DFT results

We ran r²SCAN on AgBS2 in P21 and found that its volume per atom is 19 Å³/atom. We ran HISS on HgMnK2Cl6 (110) in P-1 (thickness t = 14.4 Å) (remark: not the ground state; doubtful: it includes the strain energy of another functional's geometry) and found that its surface energy per unit area is 0.0 J m⁻². When neutral V_Nb (site 3 of 3) in Mo4Nb3 in R3m (calculated in a cell of 28 atoms) is calculated with HSE, the density of states within about 0.4 eV of the Fermi energy is 0.593 states/eV per atom. We ran GGA-PBEsol on Pb_In in InZn3Au4 in Pmma (1/4 substitution) (remark: doubtful) and found that its substitutional energy is 0.9 eV. We ran r²SCAN on neutral V_W (site 2 of 3) in W5Nb11 in Pm-3m (W-rich limit, 32-atom supercell) and found that its E_f is 3.4 eV. We ran HSE on Bi2Ti6N in P-3m1 (remark: doubtful: it includes the strain energy of another functional's geometry) and found that its enthalpy of formation is -0.6 eV per atom. We ran PBEsol+DMFT on FeSr2BaO5 (010) in Immm (thickness t = 11.7 Å) and found that its largest paramagnetic-state d-shell local moment at long times is 4.473 μ_B and its largest instantaneous d-shell magnetic moment is 4.531 μ_B. We ran HSE on CrAuTe2 (10-10) in R-3m (thickness t = 6.8 Å) and found that its calculated band gap Eg is 0.0 eV.